DFT results

At the Boltzmann equation in PET-MAD, on a structure that the potential relaxed and DFT didn't level, IrKS2 (P63/mmc, no. 194) (temperature: 300) shows an average lattice thermal conductivity at 300 K from the Boltzmann transport equation with a machine-learned potential of 15.92 W m-1 K-1, a lattice thermal conductivity (LTC) along the highest-LTC direction, MLFF-based BTE, 300 K of 22.23 W m-1 K-1, a κL along the lowest-κ direction at 300 K (MLIP, BTE) of 3.29 W m-1 K-1, a MLIP-based Boltzmann-transport lattice thermal conductivity anisotropy (highest/lowest direction) at 300 K of 6.75, an isotopically pure mean κL at 300 K (MLIP, BTE) of 16.19 W m-1 K-1 and a mean frequency-normalised phonon linewidth at 300 K from MLIP-based Boltzmann transport of 0.9 %.
According to Boltzmann equation in PET-MAD, on a structure that the potential relaxed and DFT didn't, BaCdRb2Sb2 (Pmc21, no. 26) (temperature: 300) has an average lattice thermal conductivity at 300 K from the Boltzmann transport equation with a machine-learned potential of 0.46 W m-1 K-1, a lattice thermal conductivity (LTC) along the highest-LTC direction, MLFF-based BTE, 300 K of 0.61 W m-1 K-1, a κL along the lowest-κ direction at 300 K (MLIP, BTE) of 0.35 W m-1 K-1, a MLIP-based Boltzmann-transport lattice thermal conductivity anisotropy (highest/lowest direction) at 300 K of 1.74, an isotopically pure mean κL at 300 K (MLIP, BTE) of 0.46 W m-1 K-1 and a mean frequency-normalised phonon linewidth at 300 K from MLIP-based Boltzmann transport of 5.1 %.
At the Boltzmann equation in PET-OMat, on a structure that the potential relaxed and DFT didn't level, Al3Fe4Os2Ta3 (I4/mmm, no. 139) (temperature: 300) shows an average lattice thermal conductivity at 300 K from the Boltzmann transport equation with a machine-learned potential of 19.95 W m-1 K-1, a lattice thermal conductivity (LTC) along the highest-LTC direction, MLFF-based BTE, 300 K of 22.20 W m-1 K-1, a κL along the lowest-κ direction at 300 K (MLIP, BTE) of 15.46 W m-1 K-1, a MLIP-based Boltzmann-transport lattice thermal conductivity anisotropy (highest/lowest direction) at 300 K of 1.44, an isotopically pure mean κL at 300 K (MLIP, BTE) of 20.15 W m-1 K-1 and a mean frequency-normalised phonon linewidth at 300 K from MLIP-based Boltzmann transport of 0.3 %.
At the Boltzmann equation in PET-MAD (on a structure that the potential relaxed and DFT didn't) level, CdGeO8P2 (C2/m, no. 12) (temperature: 300) shows an average lattice thermal conductivity at 300 K from the Boltzmann transport equation with a machine-learned potential of 4.40 W m-1 K-1, a lattice thermal conductivity (LTC) along the highest-LTC direction, MLFF-based BTE, 300 K of 6.20 W m-1 K-1, a κL along the lowest-κ direction at 300 K (MLIP, BTE) of 2.10 W m-1 K-1, a MLIP-based Boltzmann-transport lattice thermal conductivity anisotropy (highest/lowest direction) at 300 K of 3.01, an isotopically pure mean κL at 300 K (MLIP, BTE) of 4.50 W m-1 K-1 and a mean frequency-normalised phonon linewidth at 300 K from MLIP-based Boltzmann transport of 2.3 %.
According to Boltzmann equation in PET-OMat, on a structure that the potential relaxed and DFT didn't, Ba2CeLi2O5 (C2/m, no. 12) (temperature: 300) has an average lattice thermal conductivity at 300 K from the Boltzmann transport equation with a machine-learned potential of 2.93 W m-1 K-1, a lattice thermal conductivity (LTC) along the highest-LTC direction, MLFF-based BTE, 300 K of 4.10 W m-1 K-1, a κL along the lowest-κ direction at 300 K (MLIP, BTE) of 2.10 W m-1 K-1, a MLIP-based Boltzmann-transport lattice thermal conductivity anisotropy (highest/lowest direction) at 300 K of 1.96, an isotopically pure mean κL at 300 K (MLIP, BTE) of 2.95 W m-1 K-1 and a mean frequency-normalised phonon linewidth at 300 K from MLIP-based Boltzmann transport of 4.1 %.
According to Boltzmann equation in PET-MAD, on a structure that the potential relaxed and DFT didn't, AsCdFSr (P4/nmm, no. 129) (temperature: 300) has an average lattice thermal conductivity at 300 K from the Boltzmann transport equation with a machine-learned potential of 2.20 W m-1 K-1, a lattice thermal conductivity (LTC) along the highest-LTC direction, MLFF-based BTE, 300 K of 2.58 W m-1 K-1, a κL along the lowest-κ direction at 300 K (MLIP, BTE) of 1.43 W m-1 K-1, a MLIP-based Boltzmann-transport lattice thermal conductivity anisotropy (highest/lowest direction) at 300 K of 1.80, an isotopically pure mean κL at 300 K (MLIP, BTE) of 2.20 W m-1 K-1 and a mean frequency-normalised phonon linewidth at 300 K from MLIP-based Boltzmann transport of 3.6 %.
According to Boltzmann equation in PET-MAD, on a structure that the potential relaxed and DFT didn't, GePtSe (P213, no. 198) (temperature: 300) has an average lattice thermal conductivity at 300 K from the Boltzmann transport equation with a machine-learned potential of 17.66 W m-1 K-1, a lattice thermal conductivity (LTC) along the highest-LTC direction, MLFF-based BTE, 300 K of 17.66 W m-1 K-1, a κL along the lowest-κ direction at 300 K (MLIP, BTE) of 17.66 W m-1 K-1, a MLIP-based Boltzmann-transport lattice thermal conductivity anisotropy (highest/lowest direction) at 300 K of 1.00, an isotopically pure mean κL at 300 K (MLIP, BTE) of 18.19 W m-1 K-1 and a mean frequency-normalised phonon linewidth at 300 K from MLIP-based Boltzmann transport of 0.3 %.
At the Boltzmann equation in PET-OMAD (on a structure that the potential relaxed and DFT didn't) level, BiO4Ta (C2/c, no. 15) (temperature: 300) shows an average lattice thermal conductivity at 300 K from the Boltzmann transport equation with a machine-learned potential of 3.90 W m-1 K-1, a lattice thermal conductivity (LTC) along the highest-LTC direction, MLFF-based BTE, 300 K of 5.00 W m-1 K-1, a κL along the lowest-κ direction at 300 K (MLIP, BTE) of 3.00 W m-1 K-1, a MLIP-based Boltzmann-transport lattice thermal conductivity anisotropy (highest/lowest direction) at 300 K of 1.65, an isotopically pure mean κL at 300 K (MLIP, BTE) of 3.90 W m-1 K-1 and a mean frequency-normalised phonon linewidth at 300 K from MLIP-based Boltzmann transport of 3.7 %.
At the Boltzmann equation in PET-MAD, on a structure that the potential relaxed and DFT didn't level, ordered K1.5Na1.5As (P-3m1, no. 164) (temperature: 300) shows an average lattice thermal conductivity at 300 K from the Boltzmann transport equation with a machine-learned potential of 0.84 W m-1 K-1, a lattice thermal conductivity (LTC) along the highest-LTC direction, MLFF-based BTE, 300 K of 0.90 W m-1 K-1, a κL along the lowest-κ direction at 300 K (MLIP, BTE) of 0.72 W m-1 K-1, a MLIP-based Boltzmann-transport lattice thermal conductivity anisotropy (highest/lowest direction) at 300 K of 1.25, an isotopically pure mean κL at 300 K (MLIP, BTE) of 0.84 W m-1 K-1 and a mean frequency-normalised phonon linewidth at 300 K from MLIP-based Boltzmann transport of 5.1 %.